Computed values

With rev-vdW-DF2//r²SCAN+rVV10, we obtain for tricarbonyl(trimethylenemethane)ruthenium adsorbed on a full inhibitor layer of isopropanol (bound by iPrOH → C3H7O* + ½ H2; 5.0 per nm²) on bare TiN(100) (1.78 nm² cell) (remark: not checked against measurements; its electronic state is in doubt) a molecular adsorption energy (negative if bound) of -0.38 eV.
With transition-state theory on r²SCAN+rVV10, we obtain for the reaction acetone → acetone* (bound by its C and its O) on amorphous HfO₂ surface bearing 6.7 OH groups per nm² (A = 1.19 nm², P = 10 Pa) (remark: this method missed its lab check on sticking probabilities; one patch of a glass that a learned potential made; with estimated vibrations) a log10 of the prefactor of the reaction from the adsorbed state in s⁻¹ (250 °C) of 11.2 and a log10 of the rate constant of the reaction from the adsorbed state in s⁻¹ (250 °C) of 7.0.
Calculations on the reaction N-H* + Hf(NMe2)4 → N-Hf(NMe2)3* + HNMe2 (Hf(NMe2)4 = tetrakis(dimethylamido)hafnium) at a full inhibitor layer of (3-aminopropyl)triethoxysilane (bound by APTES → SiC9H22NO3* + H*; 1.7 per nm²) on a-Si₃N₄ slab terminated by NH₂ (4.3 nm⁻²) and NH (4.3 nm⁻²) (A = 1.16 nm², P = 10 Pa) with transition-state theory on HSE06-D3(BJ)//r²SCAN+rVV10 (remark: not checked against measurements; an unconfirmed saddle; its edge-sharing tetrahedra may be unusually reactive; one patch of a glass that a learned potential made; the reference layer relaxed to a lower form; the slab has a lower form; with estimated vibrations) yield a log10 of the rate constant of the reaction from the adsorbed state in s⁻¹ (250 °C) of 5.0.
With r²SCAN+rVV10, we obtain for the reaction HfCl4 → HfCl3* + Cl* at a full inhibitor layer of butanethiol (bound by BuSH → C4H9S* + ½ H2; 5.6 per nm²), less one molecule per cell, on clean Cu(110) surface (cell footprint 1.08 nm²) (remark: not checked against measurements; the inhibitors move aside, over an unknown barrier) a reaction energy (from the separated reactants to the adsorbed products) of -1.67 eV.